Simulation summary

When wurtzite GaN:Ti with 18.8% cation-site substitution and 6.25% of cation sites vacant for charge compensation (zero pressure, one Ga36Ti9N48 SQS, single-domain state) is calculated with DFT-PBEsol (remark: not checked against measurements), the e33 is 1.05 C/m², the e31 is -0.31 C/m², the e15 is -0.17 C/m² and the e31,f is -0.66 C/m².
We ran transition-state theory on rev-vdW-DF2//r2SCAN+rVV10 on the reaction O-H* + HfCl4 → O-HfCl3* + HCl at a full inhibitor layer of butanethiol (bound by BuSH + OH* → C4H9S* + H2O; 3.1 per nm²) on amorphous Ta2O5 with 4.7 OH/nm² (in-plane cell area 1.27 nm², pressure of the gas 10 Pa) (remark: not checked against measurements; an unconfirmed saddle; one patch of a glass that a learned potential made; the slab has a lower form; with estimated vibrations) and found that its log10 of the net rate per site in s⁻¹ at 150 °C, ignoring competing reactions is 4.0, its log10 of the net rate per site in s⁻¹ at 250 °C, ignoring competing reactions is 3.8 and its log10 of the net rate per site in s⁻¹ at 350 °C, ignoring competing reactions is 3.3.
When the cobalt–tellurium neutral-atom pair in isolation (lowest state found, impact parameter b = 0, vs. Ecm) is calculated with scalar-relativistic LDA (remark: not checked against measurements), the internuclear separation at closest approach for E = 1000 eV is 0.620 Å and the internuclear separation at closest approach for E = 3000 eV is 0.4471 Å.
We ran PBE0-D3(BJ) on gaseous Ta(NH2)5 and found that its μ is 0.29 D, its highest occupied molecular orbital (HOMO) energy is -6.44 eV, its computed ΔE_HOMO-LUMO is 6.00 eV, its E_ZPE is 334.8 kJ mol⁻¹, its standard-state entropy at 298 K is 421 J/(mol K) and its strongest infrared absorption peak, harmonic wavenumber is 651 1/cm.